We ran DFT-PBEsol on Ga_Cd (site 1 of 2) in magnesium cadmium zinc oxide Mg2CdZnO4 (Pm) (on 1 of 4 sublattice sites) and found that its energy of substitution is -1.50 eV.
We ran DFT (r2SCAN) on Mg substituting for Ag in PtAg3 (Pm-3m) (1 in 24) and found that its energy of substitution is -1.43 eV.
We ran r2SCAN+SOC on Cl_S (next to 1 Cu and 3 In) in copper indium sulfide CuInS2 (R3m) (on 1 of 14 sublattice sites) and found that its energy of substitution is 1.14 eV.
When Al substituting for Pb (site 1 of 5) in Pb5Sn2S5Se2 (Cm) (1 in 15) is calculated with hybrid DFT (HSE06), the energy of substitution is 0.03 eV.
When Cl_Se in BaAg2SiSe2Te2 (C2) (on 1 of 8 sublattice sites) is calculated with r2SCAN+SOC (remark: doubtful: it includes the strain energy of another functional's geometry), the energy of substitution is 0.59 eV.
When Se substituting for P in YNiP2 (I-4m2) (1 in 18) is calculated with r2SCAN+SOC (remark: doubtful: it includes the strain energy of another functional's geometry), the energy of substitution is 0.19 eV.
When As substituting for Si in Ir3NiSi2 (P-4m2) (1 in 8) is calculated with PET-OMat-S (machine-learned potential), the energy of substitution is 1.23 eV.
When B_C (next to 3 Ta and 3 V) in tantalum vanadium carbide Ta3V2C5 (C2/m) (on 1 of 15 sublattice sites) is calculated with DFT-PBEsol, the energy of substitution is 0.13 eV.
We ran DFT (r2SCAN) on Pb_Sn in Sr-Rh-Sn compound Sr2Rh3Sn (R-3m) (on 1 of 4 sublattice sites) and found that its energy of substitution is 0.78 eV.
We ran AM05 on Ga substituting for Ge (site 1 of 2) in Hf3Ge3N8 (C2) (1 in 6) (remark: doubtful: it includes the strain energy of another functional's geometry) and found that its energy of substitution is 0.57 eV.
We ran r2SCAN+SOC on Y_La in rhombohedral perovskite LaCoO3 (on 1 of 8 sublattice sites) and found that its energy of substitution is 0.09 eV.
We ran DFT-PBEsol on Bi_Sn in barium manganese tin oxide Ba3MnSn2O9 (P-3m1) (on 1 of 4 sublattice sites) and found that its energy of substitution is 2.40 eV.
When In substituting for Au (next to 10 Au and 2 Sn) in Au5Sn (R32) (1 in 20) is calculated with hybrid DFT (HSE06) (remark: doubtful), the energy of substitution is -0.46 eV.
We ran DFT-PBEsol on Pd substituting for Ni (next to 3 Al, 1 Cu, 3 Ni and 4 Ti) in Ti2Ni3CuAl2 (P3m1) (1 in 12) and found that its energy of substitution is -0.05 eV.
We ran rev-vdW-DF2 on Cd_Cu in copper indium telluride CuInTe2 (Pmn2_1) (on 1 of 8 sublattice sites) (remark: doubtful: it includes the strain energy of another functional's geometry) and found that its energy of substitution is -0.17 eV.
We ran DFT-PBEsol on Si_O (4-fold site) in perovskite YTiO3 (on 1 of 24 sublattice sites) (remark: doubtful) and found that its energy of substitution is 8.01 eV.
We ran SevenNet-l3i5 (machine-learned potential) on O_F (site 2 of 3) in palladium fluoride Pd2F5 (P-1) (on 1 of 20 sublattice sites) and found that its energy of substitution is 1.88 eV.
When Ge_Al in Ti2MnPt2CuAl2 (P-4m2) (on 1 of 8 sublattice sites) is calculated with vdW-DF3-opt1 (remark: doubtful: it includes the strain energy of another functional's geometry), the energy of substitution is 1.25 eV.
When B_N in delta′-NbN (P6_3/mmc) (on 1 of 18 sublattice sites) is calculated with rev-vdW-DF2 (remark: doubtful: it includes the strain energy of another functional's geometry), the energy of substitution is 2.02 eV.
When Zn substituting for Mo (site 2 of 2) in β-MgMoO4 (C2/m) (1 in 4) is calculated with r2SCAN+rVV10 (remark: doubtful: it includes the strain energy of another functional's geometry), the energy of substitution is 10.72 eV.
When Au substituting for Nb in Ba3SrNb2O9 (P-3m1) (1 in 4) is calculated with DFT-PBEsol (remark: doubtful: two programs disagree under PBEsol), the energy of substitution is 10.10 eV.
We ran DFT-PBEsol on Mo substituting for Nb (site 1 of 2) in Nb3Ni5Sb5 (C2) (1 in 6) (remark: doubtful: it relaxed to a cell whose proportions differ from the given one's by over 8%) and found that its energy of substitution is 1.48 eV.
When As substituting for Te (site 1 of 2) in Zn3SSeTe (Pm) (1 in 4) is calculated with PBEsol+D3(BJ) (remark: doubtful: it includes the strain energy of another functional's geometry), the energy of substitution is 0.94 eV.
When W_Hf in Ti3Hf2C2N3 (R-3m) (on 1 of 8 sublattice sites) is calculated with DFT-PBEsol, the energy of substitution is 2.40 eV.